Computed values

N12 run on orthorhombic GaInO₄Zn (Imma) (remark: doubtful: it includes the strain energy of another functional's geometry) finished: formation energy per atom = -1.66 eV per atom
rMS-RPBEl run on NbNiPd (Pmmn) (remark: doubtful: it includes the strain energy of another functional's geometry) finished: formation energy per atom = -0.33 eV per atom
AM05 run on tetragonal Al₂InPo₄Tl (P4/nbm) (remark: doubtful: it includes the strain energy of another functional's geometry) finished: formation energy per atom = -0.19 eV per atom
SevenNet-0 (machine-learned potential) run on SnTiF6 (Fm-3m) finished: formation energy per atom = -2.95 eV per atom
DFT-PBEsol run on orthorhombic La₂Ni₃Pd₄ (Fmmm) finished: formation energy per atom = -0.50 eV per atom
DFT-PBEsol run on orthorhombic FeK₂Se₂ (Ibam) finished: formation energy per atom = -0.78 eV per atom
DFT (r2SCAN) run on monoclinic Cs₄SeTe₃ (Pm) finished: formation energy per atom = -1.09 eV per atom
SevenNet-0 (machine-learned potential) run on orthorhombic O₆Si₂Sn (C222), P2 configuration, 33% heteroatomic pairs finished: formation energy per atom = -2.30 eV per atom
DFT-PBEsol run on tetragonal Ag₂CdGeTe₄ (I4̄2m) finished: formation energy per atom = -0.11 eV per atom
DFT-PBEsol run on SrMg2O3 (Immm) finished: formation energy per atom = -2.73 eV per atom
RPA@r2SCAN run on cubic GaPd₂Zr (Fm3̄m) (remark: doubtful: it includes the strain energy of another functional's geometry) finished: formation energy per atom = -0.78 eV per atom
hybrid DFT (HSE06) run on Pb3Hg2S4Te (R3m) (remark: doubtful: it includes the strain energy of another functional's geometry) finished: formation energy per atom = -0.29 eV per atom